Compound & System & Method & Remark & ¹⁷O NMR quadrupolar coupling parameter C_Q [MHz] \\
\hline
a-In-Ga-O (cation ratio In:Ga = 3:1) & O atom (bonded to 3 In and 1 Ga; 3.42 Å from the defect) at an O vacancy (charge 0; the missing O was bonded to 4 In; nearest metals In at 1.8 Å, In at 2.0 Å, In at 2.4 Å, In at 2.6 Å and In at 3.3 Å) & LAK on r2SCAN geometries & such values missed their lab check; a learned potential made the glass; it may ionize in a larger cell; the sign means little, as η is near 1 & 1.34 \\